Calculated properties

| compound | case | theory | average dynamical charge of Nb, Born (transverse) [e] | average dynamical charge of Hf, Born (transverse) [e] | average dynamical charge of Zr, Born (transverse) [e] | average dynamical charge of O, Born (transverse) [e] | average dynamical charge of N, Born (transverse) [e] |
|---|---|---|---|---|---|---|---|
| tetragonal P42/nmc Hf<sub>0.5</sub>Zr<sub>0.5</sub>O<sub>2</sub> with Nb substituting 6.25% of the cation sites and N substituting 3.12% of the anion sites | fully relaxed Hf<sub>15</sub>Zr<sub>15</sub>Nb<sub>2</sub>O<sub>62</sub>N<sub>2</sub> supercell, one special quasi-random structure | r²SCAN+rVV10 | 5.85 | 5.37 | 5.42 | -2.70 | -3.14 |